r²SCAN run on NaBa4Al2B8O18Br3 [P4_2nm, No. 102] finished: ΔHf = -2.9 eV atom⁻¹